{"formula": "Ba2MoN2", "sg": "P21212", "xc": "r2SCAN", "formation energy [eV per atom]": -0.81}
{"formula": "CuCd2AlSe4", "sg": "I-42m", "xc": "r2SCAN", "formation energy [eV per atom]": -0.74}